DFT results

Calculations on a defect pair of Ba on the Hf site and Ta on the Hf site in monoclinic hafnia (lowest-energy configuration for each charge state) with HSE (remark: the spin is unsure; the pair may not be bound; the supercell may bias an open shell's anisotropy; not checked against measurements) yield a (-2/-3) charge transition level above the VBM at -1.5% hydrostatic volume change of 5.704 eV, a (-2/-3) charge transition level above the VBM at +1.5% hydrostatic volume change of 5.549 eV, a thermodynamic transition level ε(-2/-3) relative to the valence band maximum under +2% biaxial strain in the (001) plane of 5.485 eV, a CTL (-2/-3) referenced to the valence band edge at -1% strain, uniaxial loading along [100] of 5.684 eV and a CTL (-2/-3) referenced to the valence band edge at +1% strain, uniaxial loading along [100] of 5.569 eV.

Calculations on the band of the bend of OH bonded to Hf (mixed with the Hf-O stretch of OH bonded to Hf; torsion of OH bonded to Si; the lower in wavenumber of 2 such; one mode per cell) at the reacting site before the step O-HfCl(OH)2* + H2O → O-Hf(OH)3* + HCl (earlier: HfCl4 binds at O-H and loses Cl as HCl, then H2O replaces the grafted group's Cl with OH, releasing HCl (twice)) on alpha-cristobalite SiO₂ (101) surface carrying 4.9 × 10¹⁴ single silanols/cm² (1.6 nm² surface cell) with GGA-PBEsol (remark: such values missed their lab check in r2SCAN+rVV10) yield a wave number (harmonic) of 523 cm⁻¹.